Simulation summary

When a slab model of the tetragonal ZrO₂ (101) surface (P42/nmc, free-standing, 6 cation layers) (1 Si on Zr sites per 91 Å² surface cell, in the first cation layer, 1×2 supercell, bare, hkl referred to 3.6 × 3.6 × 5.2 Å) is calculated with LDA on r2SCAN+rVV10 geometries (remark: not checked against measurements), the dissolution energy of SiO2 (α-cristobalite) with formation of monoclinic ZrO₂ is 0.630 eV per Si and the Δ(E_vac,near − E_vac,far) on doping (faces near to and far from the dopants) is 0.40 eV.